First-principles data

β-Si₃N₄(0001) (NH₂: 6.0 nm⁻², NH: 6.0 nm⁻²), band of the symmetric N-H stretch of hydrogen-bonded NH2 bonded to Si (one mode per cell) at the reacting site after the step N-H* + Si(nPr)(OMe)3 → N-Si(nPr)(OMe)2* + MeOH, A_cell = 1.5 nm² by DFT-PBEsol (remark: the product may have lower forms) → bond length averaged over the stretching bonds 1.026 Å
the reaction Ru(dmbd)(CO)3(g) + 2 HCHO(g) → Ru(s) + 3 C2H2(g) + 5 CO(g) + 4 H2(g), dmbd: 2,3-dimethylbutadiene by rev-vdW-DF2 (remark: this method missed its lab check, putting depositions too far uphill) → electronic energy of reaction 11.39 eV, Gibbs free energy of reaction at 200 °C and 1 bar partial pressure of each gas 4.12 eV, Gibbs free energy of reaction at 300 °C and 1 bar partial pressure of each gas 2.85 eV, Gibbs free energy of reaction at 400 °C and 1 bar partial pressure of each gas 1.58 eV
ordered Mg₀.₂₅Zn₀.₇₅Se in P4̄3m, no. 215, Ni_Zn, ordered phase of the alloy by DFT (r2SCAN) → number of unpaired electrons in the +1 charge state 3, number of unpaired electrons in the 0 charge state 2, number of unpaired electrons in the -1 charge state 1, Ni local moment for q = +1 (PAW sphere) 1.51 μB, Ni local moment for q = 0 (PAW sphere) 1.46 μB, Ni local moment for q = -1 (PAW sphere) 0.90 μB
adsorbate-free Ag(111) surface, ordered monolayer of the phosphonic acid C12H27O3P (R-PO(OH)2 → RPO3H* + ½ H2, R = dodecyl), Γ = 3.97 molecules nm⁻², 2/cell by BEEF-vdW on rev-vdW-DF2 geometries (remark: this kind of calculation missed its lab check; such changes were mostly too negative) → ΔWF upon coating -0.35 eV
wurtzite gallium nitride, V_N-O_N associate, net magnetization 1 μB (q = +1), 0 μB (q = 0) by DFT (r2SCAN) → ΔQ (+1/0) 2.78 amu^½ Å, largest single-atom relaxation between charge states +1 and 0 0.15 Å
wurtzite ZnO(101̄0) hydroxylated to 3.0 terminal and 3.0 bridging OH plus 3.0 adsorbed H₂O per nm², surface O atom (bonded to 3 Zn, and to Zr of the adsorbate; 1.4 Å below the adsorbate-free surface's top heavy atom) beside the adsorbed product of the step O-H* + ZrCl4 → O-ZrCl3* + HCl, adsorbate coverage of 0.75 per nm² by r²SCAN+rVV10 (remark: the product may have lower forms) → length of the shortest oxygen–zinc bond 1.97 Å, length of the longest oxygen–zinc bond 2.02 Å, surface–adsorbate O–Zr bond length 2.23 Å
diamond cubic silicon, In_Si-Au_Si associate, charge +1, spin 1/2, about Cs symmetry, nucleus: In with 3 Si at 2.54 to 2.55 Å and 1 Au at 2.73 Å, part of the defect, 4.03 Å from the atom with the most spin by DD-PBE0 on HSE06 geometries (remark: the isotropic part lacks core polarization) → indium-115 isotropic HFC constant -57.3 MHz, b(¹¹⁵In) (A∥ = a + 2b) 12.9 MHz
m-zirconia, Ge_Zr-Cl_O associate, charge 0, spin 1/2, on the O site with 3 Zr at a mean 2.09 Å, about C1 symmetry, nucleus: Zr with 6 O at 2.05 to 2.24 Å and 1 Cl at 2.44 Å, 4.57 Å from the atom with the most spin by DD-PBE0 on HSE06 geometries (remark: this charge is never the stable one; the isotropic part is numerically unsure by about 3 MHz; the isotropic part lacks core polarization) → ⁹¹Zr isotropic hyperfine coupling constant -9.46 MHz
Si_Ga-substituted α-Ga₂O₃ (R-3c) at an Si fraction of 1.56% on the Ga site, 6.5×10²⁰ cm⁻³, without spin-orbit coupling, periodic arrangement of neutral dopant atoms, undoped bulk r2SCAN cell dimensions by TASK on r²SCAN geometries (remark: the same calculation in HSE06 missed its lab check) → conductivity effective mass along c (pristine host, rigid-band model, same electron density) 0.401 m0, m_opt,⊥c (undoped host, RBA, matched electron concentration) 0.382 m0
HfZrO4 in Pc, Al on Zr's site next to Y on Zr's site, polar orthorhombic phase, Hf and Zr in alternate (001) planes, charge -1, spin 1/2, about C1 symmetry, nucleus: Hf with 7 O at 2.03 to 2.30 Å, 2.3 Å from the atom with the most spin by hybrid DFT (HSE06) (remark: this charge is never the stable one; the isotropic part lacks core polarization) → ¹⁷⁷Hf Fermi contact hyperfine interaction -9.82 MHz, ¹⁷⁷Hf dipolar HFC A_dip (A∥ = A_iso + 2A_dip) -0.26 MHz
GaN capped with SiO₂ on its polar surfaces, Si atom (bonded to 3 O at 1.54 to 1.56 Å; 2.0 Å from the defect's centre; 4.3 Å into the amorphous SiO2 from the interface at the N face (000-1) of GaN) at an O vacancy (charge +2; 4.1 Å into the amorphous SiO2 from the interface at the N face (000-1) of GaN) in a stack by hybrid DFT (HSE06) (remark: one small model of the interface) → ground-state IAO charge of Si 1.90 e
the reaction (Cp)* → CHCHCHCHCH* on Al/Ru-terminated RuAl(110) by harmonic transition-state theory on RPBE//rev-vdW-DF2 → log10(k_1/s⁻¹), forward step, T = 200 °C 2.4, log10(k_1/s⁻¹), forward step, T = 300 °C 4.3, log10(k_1/s⁻¹), forward step, T = 400 °C 5.6, base-10 logarithm of the reverse reaction rate constant in s⁻¹ at 300 °C 7.2
reaction HCOOH* → HCO* + OH* on Rh(111) precovered with 1.9 (EtCp) per nm², lateral cell area: 1.57 nm² by rev-vdW-DF2 (remark: this method missed its lab check on clean surfaces' barriers; any barrier to entering the layer is left out) → saddle-point energy with respect to the gaseous reactant -0.25 eV
the reaction Cu(Cp)* → Cu(cyclo[CCHCHCHCH])* + H* on Cu(111) by harmonic transition-state theory on rev-vdW-DF2 (remark: this method missed its lab check on barriers; an adsorbate's ring lies on the surface, and has nearly left its metal) → log10(k_rev/s⁻¹) at 300 °C, per site at unit coverages 6.4
wurtzite AlN with B on 4.17% of the cation sites and La on 4.17% of the cation sites, stress-free, one quasi-random Al44B2La2N48 cell, uniform polarization reversal through the layered hexagonal structure by DFT-PBEsol (remark: not checked against measurements) → transition-state energy for polarization switching, relative to the initial polar state 262.8 meV per formula unit, energy offset of the reversed-polarization state from the starting state, without dopant migration -7.1 meV per formula unit, switched charge density along c divided by two (P_s) 133.0 μC cm⁻²
a shorted capacitor of polar (Pca21) Hf0.5Zr0.5O2 (111) between Pt(111) electrodes, 6 cation planes thick, ordered alloy, fcc Pt strained to fit the film, abrupt single-domain model, polarization counted from cubic fluorite, with 1/2 O removed and 1/2 N added for each outermost cation at its top interface, polarized toward the top interface by LDA on r²SCAN+rVV10 geometries (remark: not checked against measurements; an electrode reconstructed; an electrode reconstructed in the reference capacitor) → shift in the top-electrode electron injection barrier, referenced to the stoichiometric interface -0.19 eV
molybdenum (Mo) in Im3̄m, no. 229, free-standing 2.9 nm thick (110) film, slab of 13 atomic layers, ordered F adlayer (7.1 atoms/nm²) on the top surface by PBEsol on rescaled r²SCAN geometries (remark: this method missed its lab check on elements' work functions) → (Φ_top + Φ_bottom)/2 4.91 eV
Pt(111), with a quarter layer of O in fcc hollows (2×2), O atom (in C8H10O2Ru; bonded to C; the higher in binding energy of 2 such) of the adsorbed product of the step Ru(dmbd)(CO)3 → Ru(dmbd)(CO)2* + CO* (dmbd = 2,3-dimethylbutadiene), coverage 0.94 per nm² by PBEsol ΔSCF on r²SCAN+rVV10 geometries (remark: not checked against measurements; the program warned about the relaxation's electronic state; the product may have lower forms) → ΔBE(O 1s) vs. O bonded to C in Ru(dmbd)(CO)₃(g) (adsorbate-free surface work function added) -1.89 eV
amorphous phase of In-Ga-Zn-O with 2:1:3 cation stoichiometry, Zn atom (neighbours O at 1.88 and 1.94 Å; H at 1.66 Å; nearest metal Zn at 2.87 Å; 1.66 Å from the defect) at an O vacancy with one H 3.0 Å away (charge 0; as H on metal; the missing O was bonded to 2 In and 2 Zn; the metals nearest to the vacant site are In at 1.8 Å, Zn at 2.1 Å, Zn at 2.1 Å, Zn at 2.5 Å and Zn at 3.4 Å) by DFT (r2SCAN) (remark: a learned potential made the glass; the structure isn't a minimum in HSE06; this form is never the stable one in HSE06) → atomic s spin population ρ_s in the PAW sphere 0.013 electrons, on-site p spin magnetisation within the PAW radius 0.026 electrons, net spin of d character in the atom's projector augmented-wave sphere 0.009 electrons
corundum (alumina), vanadium dopant on an Al site, net magnetization 1 μB (q = +1), 2 μB (q = 0) by DD-r²SCAN (remark: such values missed their lab check) → spectral width of the emission at T = 0 K (e⁻ capture, initial q = +1) 0.83 eV, emission linewidth at 0 K for hole capture by the 0 charge state 0.75 eV
breaking of the Si–C bond in Si(OH)F₂-CH₂SiH₃ (model cluster for SiC or SiCO) by aqueous H₃PO₄, plus 3 explicit H2O, etchant conc. 1 M, proceeding associatively by LC-ωPBE-D3(BJ)/SMD//B3LYP-D4 (remark: this method missed its lab check; the change with temperature is unreliable) → log10 k (Eyring, per bond, k in s⁻¹, 80 °C, 1 M etchant) -12.7, log10 k (Eyring, per bond, k in s⁻¹, 160 °C, 1 M etchant) -10.1
amorphous phase of In-Ga-Zn-O with 1:2:1 cation stoichiometry, Ga atom (bonded to 4 O; 3.22 Å from the defect) at interstitial H (charge -1; as H on metal; nearest metals Ga at 1.6 Å, Zn at 2.1 Å, In at 2.8 Å, Zn at 3.0 Å and Zn at 3.2 Å) by HSE06 on r²SCAN geometries (remark: such values missed their lab check; a learned potential made the glass; usually not the lowest form at this charge) → nuclear quadrupole coupling constant C_Q of ⁷¹Ga -23.1 MHz
In-Gd co-doped h-BN-like AlN (16.7% In, 16.7% Gd of cation sites), constrained to be planar, stress-free, Al₃₂In₈Gd₈N₄₈ SQS supercell, one configuration by r²SCAN+rVV10 → cell volume normalised by the number of cation sites 23.84 Å3, c/a 1.310
In-substituted Pbca HfO₂ (antipolar orthorhombic), In/(all cations) = 6.25%, compensating O vacancy site fraction = 1.56%, in-plane lattice fixed to the polar phase's (001) plane at -2% biaxial strain, most stable orientation of this phase, one Hf₃₀In₂O₆₃ special quasirandom structure by DFT-PBEsol (remark: not checked against measurements) → film energy relative to the polar orthorhombic phase (Pca2_1) film -39.7 meV per formula unit
α-cristobalite SiO₂(101) surface with 4.9 single silanol groups per nm², band of the Hf-O stretch of OH bonded to Hf (mixed with the bend of OH bonded to Hf and Si; the 2nd highest in wavenumber of 3 such; one mode per cell) at the reacting site after the step O-Hf(C5H5)(OH)2* + H2O → O-Hf(OH)3* + CpH (earlier: HfCp(NMe2)3 binds at O-H and loses NMe2 as HNMe2, then H2O replaces the grafted group's NMe2 with OH, releasing HNMe2 (twice)), A_cell = 1.6 nm² by DFT-PBEsol (remark: not checked against measurements; the product may have lower forms; less sure, as it couples to atoms that were held; rough, from few k-points) → infrared band strength per cell, summed over the two in-plane axes 57 km/mol
amorphous phase of In-Ga-Zn-O with 1:3:6 cation stoichiometry, Zn atom (neighbours O at 1.93, 1.95, 2.02 and 2.02 Å; nearest metal Zn at 2.77 Å), defect-free, melt-quenched sample 7 by r²SCAN ΔSCF (remark: not checked against measurements; a learned potential made the glass) → ΔBE(Zn 2p) relative to the Zn mean in the defect-free film 0.15 eV
iridium oxide (IrO₂) in P4₂/mnm, no. 136, Hf_Ir, chemical potentials bounded by the elemental phases or spontaneous vacancy formation, competing compounds not considered by DFT (r2SCAN) (remark: not checked against measurements) → heat of solution of bulk hafnium at the Ir-rich limit -7.37 eV, heat of solution of bulk hafnium at the O-rich limit -10.23 eV
O vacancy with 2 H atoms added near the interface between amorphous SiO₂ and β-Ga₂O₃(2̄01), depth 1.0 Å in β-Ga₂O₃ (from interface 1) by DFT (r2SCAN) (remark: one site in one model; one charge is only metastable; includes a wider rearrangement of the stack; its depth differs with its charge; the same calculation in HSE06 missed its lab check) → ε(+2/+1) − E_VBM(β-Ga₂O₃) 3.03 eV
hexagonal La2O3 in P-3m1, Cu on La's site, net spin 2 μB at charge +2 and 1 μB at charge +1 by hybrid DFT (HSE06) (remark: it has rearranged away from the named sites; the same atoms are lower as another defect; from an extrapolated curve; such values missed their lab check) → structural relaxation energy of the q = +2 state from the atomic positions of the q = +1 state 0.94 eV, dimensionless Huang–Rhys coupling constant S for the defect relaxing in charge state +2 from its charge +1 geometry 36
SiFCH₃ adsorbed on silicon-terminated ZrSi₂(021) (lattice axes c < a < b) by RPBE//rev-vdW-DF2 (remark: the same calculation in rev-vdW-DF2 missed its lab check) → ΔE_f [CH₄(g)/SiH₄(g)/HF(g)/H₂(g) reference] -1.11 eV
rutile germanium dioxide in P4₂/mnm, no. 136, Ag_Ge, charge 0, spin 1/2, about D2h symmetry, nucleus: Ge with 6 O at 1.82 to 1.92 Å, 3.48 Å from the atom with the most spin, mean of 4 alike by hybrid DFT (HSE06) → germanium-73 quadrupole coupling constant (QCC) 29.0 MHz, asymmetry parameter η 0.41, net spin within the atom's Voronoi cell 0.002 electrons, spin-up minus spin-down p occupation in the atom's PAW sphere 0.001 electrons, d contribution to the site's PAW-sphere spin magnetisation 0.002 electrons
reconstructed clean m-HfO₂(001) surface, subsequently with O exchanged for 2 Cl (5.7 per nm²), recoil ejection of HfCl4 from the surface, outward-normal kick to the whole HfCl₄ group incl. shared ligands, 2 Hf-O and 3 Cl-Hf bonds to the surface, Hf 2.26 Å below the highest atom, 1.06 nm² cell, 0 K, one trajectory, 6.713 eV recoil by r²SCAN molecular dynamics (remark: may be off, as the trajectory didn't conserve energy well) → normal kinetic energy of HfCl₄ at 29.04 fs 4.71 eV, normal kinetic energy of HfCl₄ at 62.04 fs 2.58 eV, normal kinetic energy of HfCl₄ at 110.04 fs 1.21 eV, normal kinetic energy of HfCl₄ at 188.04 fs 0.33 eV, normal kinetic energy of HfCl₄ at 566.03 fs 0.05 eV, normal kinetic energy of HfCl₄ at 707.02 fs 0.36 eV